Calculated properties

- thermal ALD of Ni2Si on Ni-terminated δ-Ni2Si(100) (axes b < a < c) from Ni(dmap)2, then SiH2I2, doses: 10 Pa for 2 s then 100 Pa for 10 s, with 5 s purges, dmap: 1-dimethylamino-2-propoxide: a mean-field microkinetic model on rev-vdW-DF2 (worse than guessing on published processes) (remark: this model missed its lab check; growth from the precursor alone may be false; the model has no sink for the precursor's carbon, so any that stays limits growth; some by-products' volatility is assumed; saturation is unsure, as dense layers rebuild the surface; no growth of Ni2Si, with solid SiO2 favoured; that may be false, as this functional puts deposition too far uphill) net areal density of Ni atoms added per cycle at 200 °C 0.0077 atoms/nm², net areal density of Si atoms added per cycle at 200 °C 0.015 atoms/nm², net areal density of Ni atoms added per cycle at 300 °C 0.0062 atoms/nm², net areal density of Si atoms added per cycle at 300 °C 0.013 atoms/nm²
- ordered AlSb₀.₁₂₅As₀.₈₇₅ [F4̄3m, #216], Gd incorporated on the Al sublattice (Gd_Al), an ordered alloy, on the 16e site with 4 As neighbours at a mean 2.48 Å: DFT-r2SCAN QTAIM charge of the Gd atom with the defect in the 0 charge state 1.69 e
- Ta₂Si (ditantalum silicide) [I4/mcm, #140], free-standing [100] NW (diameter 0.83 nm), 21 atoms per repeat, as Ta14Si7: RPBE on rescaled r²SCAN geometries (remark: functionals differ widely on its moments) maximum atomic magnetic moment 0.00 μB
- monoclinic zirconium dioxide [P2₁/c, #14], Ba incorporated on the Zr sublattice (Ba_Zr): DFT-HSE06 (remark: the host's gap may be too narrow) ε(2+/0) − Ev 1.16 eV, Ec − ε(2+/0) 4.13 eV
- near-interface Si dangling bond backed by three C, SiO₂ on 4H-SiC(11̄00), 0.2 Å into the 4H-SiC from interface 1, total charge 0, reaction: Si• + H2O → Si-OH + H: r²SCAN+rVV10 + transition-state theory with a kT/h prefactor (remark: one path at one site in one model; not checked against measurements) log10(kf/s⁻¹) with zero-point energy correction at 125 °C 2.8, log10(kf/s⁻¹) with zero-point energy correction at 400 °C 7.2
- wurtzite aluminum nitride [P6₃mc, #186], Mn incorporated on the Al sublattice (Mn_Al), charge 0, spin 2, about C3v symmetry, nucleus: Mn with 4 N at 1.91 to 1.99 Å, part of the defect and with the most spin: PBEsol on HSE06 geometries (remark: not checked against measurements) ⁵⁵Mn quadrupole coupling constant CQ 106 MHz
- BAs (F-43m) at a substitutional C doping level of 5.7×10²⁰ cm⁻³ (As-site dopant fraction x = 1.56%), periodic array of neutral dopants, at the undoped r2SCAN lattice, no spin-orbit coupling: HSE06 on r²SCAN geometries (remark: this method missed its lab check) hole optical mass from rigid-band filling of the pure host to the same carrier concentration 0.334 m_e, bare plasma frequency ωp of the pristine host under rigid-band p-type doping to the same carrier density 1.53 eV
- WC (tungsten carbide) [P6̄m2, #187], Zn incorporated on the C sublattice (Zn_C): optB86b-vdW on r²SCAN geometries (remark: not checked against measurements) solution energy of Zn relative to bulk Zn and diamond 6.68 eV
- WOF* on Si-terminated tetragonal WSi₂(112) with O* preadsorbed at 9.6 nm⁻², 1.24 nm² cell: rev-vdW-DF2 (remark: this method missed its lab check on clean surfaces; the surface itself rearranges; the layer rearranges into a higher form than its reference, and a lower one may exist; the layer has a lower arrangement that the search missed; the search may have missed a lower arrangement of the layer; may include a further rebuilding of the surface) Ead (negative = bound) -5.80 eV
- isolated Zr adatom at the A step of stepped Co(0001) (square microfacet): transition-state theory on RPBE (remark: the same calculation in r2SCAN+rVV10 missed its lab check on barriers; the prefactor is assumed, and may be tenfold off) step-edge exchange rate per path for adatom descent at 25 °C 1.5e+07 s⁻¹, step-edge exchange rate per path for adatom descent at 100 °C 1.6e+08 s⁻¹, step-edge exchange rate per path for adatom descent at 250 °C 2.4e+09 s⁻¹, step-edge exchange rate per path for adatom descent at 400 °C 1.1e+10 s⁻¹
- zircon (ZrSiO₄), interstitial In (Inᵢ) diffusion, path: the lowest for long-range travel along one line, charge +1: DFT-r2SCAN (remark: not checked against measurements) lowest principal component of the activation elastic dipole tensor, transition state minus the orientation average of the ground state (positive if the crystal expands) -0.8 eV, middle principal value of the elastic dipole difference between the transition state and the orientational average of the ground state, positive for expansion -0.6 eV, maximum eigenvalue of the elastic dipole difference P_saddle − ⟨Pgs⟩, with ⟨ ⟩ the average over orientations (positive = expansive) 2.3 eV
- orthorhombic Hf₀.₅Zr₀.₅O₂ capacitor with W(001) electrodes and 6.0 excess oxygen atoms per nm², Hf atom (bonded to 6 O at 2.01 to 2.23 Å; 2.1 Å from the defect's centre; 3.1 Å into the orthorhombic Hf0.5Zr0.5O2 from the electrode's outer plane that the polarization points away from) at an O vacancy (1.4 Å outside the electrode's outer plane that the polarization points away from) in a stack: DFT-r2SCAN (remark: one small model of the interface; the stack has a lower, rebuilt form; atoms move off their sites; the defect has rebonded away from its first site) Bader charge on Hf in the ground state 2.66 e, core-hole-induced increase in on-site electron occupation for bands within about 1 eV of EF 0.33
- excess Ag atom in non-crystalline GeSe₂, charge -1, mean over cells' lowest sites: DFT-r2SCAN (remark: a learned potential made the glass; the guest binds to a flaw of the glass in some cells) Bader charge of Ag 0.34 e, total magnetization 0.0 μB
- diamond cubic silicon [Fd3̄m, #227], B-Ga pair (B_Si–Ga_Si), charge 0, atom: Si with 3 Si at 2.34 to 2.37 Å and 1 Ga at 2.41 Å, 2.4 Å from the defect: r²SCAN ΔSCF (remark: such values missed their lab check; the ground state's spin is unsure; HSE06 may give another structure; one k-point can split like atoms by about 0.3 eV; the frozen core may make Si's shifts 10 to 20% too large) initial-state component of the silicon 2p XPS chemical shift, referenced to the defect-free host -0.47 eV
- one adsorbed aluminum atom at a step with a triangular microfacet (B type) on the (111) surface of gold: r²SCAN+rVV10 (remark: the adatom is metastable, as it's lower once it enters or rearranges the surface) first-neighbour Au distance at the step foot 2.50 Å, adatom Bader charge at the step's foot 1.62 e, Hirshfeld local magnetic moment magnitude at the bottom of the step 0.00 μB
- Al₂Sc [Fd3̄m, #227], unsupported (111) film with a thickness of 2.84 nm, made, 25 atomic layers, both faces Al-terminated and cut 1.64 Å above the next Sc layer: DFT-r2SCAN relaxed interlayer spacing d_1,2 (layers numbered from the top) 1.460 Å, relaxed interlayer spacing d_2,3 (layers numbered from the top) 0.680 Å, relaxed interlayer spacing d_3,4 (layers numbered from the top) 0.607 Å
- interstitial H in the near-interface region of the Al₂SiO₅/GaN(0001) system, 2.4 Å into the GaN from interface 2, the N face, (000-1), of GaN against Al2SiO5, bonded to 1 Ga + 1 N at charge +1, bonded to 2 Ga at charge -1, Fermi level at the VBM of GaN, against H2 molecules: DFT-HSE06 (remark: one site in one model; not checked against measurements) E^f (q = +1) -1.68 eV, E^f (q = 0) 2.94 eV, E^f (q = -1) 4.82 eV
- O diffusion along the coherent interface of Ir(111) with Ru(0001), matched at 1:1 surface cells, rotated by 0°, Ru strained by 0.5% and 0.5%: DFT-r2SCAN (remark: this method missed its lab check; an idealized interface) ΔE for moving the solute from its most stable bulk Ir site to the segregation site (negative = downhill) -0.71 eV
- Cu₂Al₃ [P3̄m1, #164], N-vacancy pair (Nᵢ–V_Al), vacancy on the 1a Al site: DFT-PBEsol (remark: not checked against measurements; a lower pair with a displaced host atom isn't counted; only metastable, as the same atoms are lower as a pair) defect formation energy relative to the lowest-energy N site at the Cu-rich limit where a native defect becomes spontaneous 1.31 eV, defect formation energy relative to the lowest-energy N site at the Al-rich limit where a native defect becomes spontaneous 1.88 eV, relative formation energy of N (most stable site = 0) at chemical potentials midway between the two limits 1.55 eV
- Ti substituting for Mo at the coincidence interface of tetragonal MoSi₂(110) with Si-terminated 3C-SiC(111), one solute atom per 0.71 nm², matched at 4:9 surface cells, rotated by 0.1°, SiC strained by -2% and -2.3%: RPBE (remark: the same calculation in r2SCAN missed its lab check; an idealized interface, with no sites tried inside the SiC; includes a transfer of charge that parted faces wouldn't have) free-surface minus interface segregation energy per solute atom (Rice-Wang, negative = embrittling), with the solute on the SiC fracture surface 1.67 eV
- amorphous 2:1:3 indium-gallium-zinc oxide, H atom (neighbours Zn at 1.74 Å (which has 5 O), Zn at 1.76 Å (4 O), In at 2.27 Å (5 O); nearest O at 2.72 and 2.74 Å) at an O vacancy holding one H (charge +1; as H on metal; the missing O was bonded to 1 In, 1 Ga and 2 Zn; nearest metals Zn at 1.8 Å, Zn at 1.9 Å, In at 2.2 Å, Ga at 2.3 Å and Zn at 3.4 Å): LAK on r²SCAN geometries (remark: such values missed their lab check, which had only other elements; a learned potential made the glass; the sign means little, as η is near 1) C_Q(²H) 0.041 MHz, EFG asymmetry parameter η 0.90
- the aqueous conversion of [Ta(C6H12NO3)(OH)2] (distorted octahedral, singlet, ligand bound by 3 alcohol O and 1 amine N) to [Ta(C6H12NO3)(OH)2(H2O)] (pentagonal bipyramidal, singlet, ligand bound by 3 alcohol O and 1 amine N), balanced by liquid water; ligand, in any protonation state: triethanolamine: ωB97M-V/SMD//B3LYP-D4 with no outer waters (remark: not checked against measurements) standard ΔG at 25 °C 23.9 kJ/mol
- amorphous In-Ga-Zn oxide (In:Ga:Zn = 2:1:1), O atom (neighbours In at 2.08 Å (which has 5 O), In at 2.10 Å (4 O), In at 2.27 Å (4 O), In at 2.30 Å (5 O); 2.69 Å from the defect) at an O vacancy (charge 0; the missing O was bonded to 3 In and 1 Zn; nearest metals Zn at 1.5 Å, In at 2.1 Å, In at 2.1 Å, In at 2.6 Å and In at 3.5 Å): HSE06 ΔSCF on r²SCAN geometries (remark: not checked against measurements; a learned potential made the glass; it may ionize in a larger cell) O 1s core-level binding energy shift relative to the O average in the defect-free film 0.36 eV
- clean Pt(111), ordered monolayer of the carboxylic acid C13H23F3O2 (R-COOH → RCOO* + ½ H2, R = 12,12,12-trifluorododecyl), 3.75 molecules per nm², 1 per cell: rev-vdW-DF2 (remark: this kind of calculation missed its lab check; such tilts were far too large) tail tilt angle θ from the surface normal 47 deg
- amorphous 1:2:1 indium-gallium-zinc oxide, H atom (neighbours Ga at 1.61 Å (which has 4 O); nearest O at 2.58 and 2.63 Å) at interstitial H (charge -1; as H on metal; nearest metals Ga at 1.6 Å, Ga at 2.7 Å, Zn at 2.7 Å, Zn at 3.0 Å and Zn at 3.3 Å): DFT-r2SCAN (remark: such values missed their lab check, which had only other elements; a learned potential made the glass; usually not the lowest form at this charge) C_Q(²H) 0.062 MHz, EFG asymmetry parameter η 0.05
- bare Si0.5Ge0.5(100), with buckled dimers (p(2×2)), C atom (bonded to 3 H and C; one of 2 alike) of intact adsorbed iPrOH, coverage 0.82 per nm²: r²SCAN ΔSCF on r²SCAN+rVV10 geometries (remark: not checked against measurements; one random arrangement of the alloy) core-level C 1s binding-energy shift relative to C bonded to 3 H and C in gaseous iPrOH, a mean over 2 such atoms -0.47 eV, initial-state part of the C 1s shift (relative to C bonded to 3 H and C in gaseous iPrOH, a mean over 2 such atoms) 1.30 eV, final-state (screening) part of the C 1s shift (relative to C bonded to 3 H and C in gaseous iPrOH, a mean over 2 such atoms) -1.77 eV
- fluorinated anatase TiO2(001), with 4.7 terminal F per nm², recoil ejection of Ti from the surface, kick along the outward normal to the Ti atom, which has 5 Ti-O bonds to the surface and lies 1.67 Å below the highest atom, 1.28 nm² cell at 0 K, one trajectory after a recoil of 15.93 eV: r²SCAN molecular dynamics ΔE_pot(t = 88.8 fs) 11.57 eV, ΔE_pot(t = 121.8 fs) 12.37 eV, ΔE_pot(t = 151.75 fs) 12.55 eV
- Ge(100)-(2×1), with one H on each dimer atom, etch step (*Ge)2(*GeH)Ge(OCH3) + HCl(g) → (*Ge)2GeCl(OCH3) + *GeH2 (HCl breaking the Ge-Ge dimer bond), 1.28 nm² cell: r²SCAN+rVV10 (remark: not checked against measurements; a proton is already shared or passed in the adsorbed state) E_ads = E(surface + reactant) − E(surface) − E(reactant) -0.54 eV
- Ni (nickel) [Fm3̄m, #225], unsupported (111) film with a thickness of 0.2 nm, made, 1 atomic layer, 300 K, current along [10-1]: r²SCAN on rescaled PBEsol geometries (remark: not checked against measurements) G_ball/W (ΔEF = -0.2 eV) 6.55 G₀/nm, G_ball/W (ΔEF = -0.1 eV) 6.78 G₀/nm, G_ball/W (ΔEF = +0.1 eV) 7.19 G₀/nm, G_ball/W (ΔEF = +0.2 eV) 6.83 G₀/nm
- Mn-doped ZnO (P63mc, 1.39% of Zn sites substituted, 5.9×10²⁰ cm⁻³), periodic array of neutral dopants, at the undoped r2SCAN lattice, no spin-orbit coupling: DFT-r2SCAN (remark: not checked against measurements) ΔEV on doping (host-core aligned) -0.031 eV, Bloch spectral weight of the VB edge 90 %, percentage contribution of manganese to the valence band maximum (VBM) 0.9 %, minority-minus-majority spin splitting of the valence band maximum (VBM) 0.029 eV, doping-induced conduction band edge shift (aligned at the host cores) 0.016 eV, CBM spectral weight 100 %
- bare GaN(101̄0) surface, ordered monolayer of the carboxylic acid C7HF5O2 (R-COOH → RCOO* + H*, R = pentafluorophenyl, H* on a surface anion), 2.43 molecules per nm², 2 per cell: rev-vdW-DF2 (remark: this kind of calculation missed its lab check; such tilts were far too large) average tail tilt angle from the surface normal 60.5 deg
- α-aluminum oxide [R3̄c, #167], Ga-H pair (Ga_Al–Hᵢ), net spin 1 μB at charge -2 and 0 μB at charge -3, in a metastable form at charge -3: HISS (remark: the pair isn't bound at some charges; such values missed their lab check) E_abs for electron photoemission to the conduction band from q = -3 (vertical) 2.22 eV, vertical emission energy for radiative hole capture at charge state -3 7.22 eV